First-principles data

MgInCrO4 [P4122, No. 91] by r²SCAN+U and HSE06 → electronic part of the relative permittivity (εel) 3.98, ε_ion 5.58, refractive index 1.99, optical anisotropy Δn 0.006, reflectance in the transparent region below the gap 0.110, optical polarizability 9.42 Å³ per formula unit